DFT results

compound & space group & system & method & result \\
\hline
Ag3VF8 & C222 & neutral fluorine self-interstitial, supercell of 36 atoms & DFT-PBEsol & DOS near E_F (about ±0.4 eV) 0.398 states/eV per atom \\
CaS2C2O6F6 & R-3 & sheet, 2 layers & r2SCAN+D3(BJ) & electron affinity (EA) 0.94 eV \\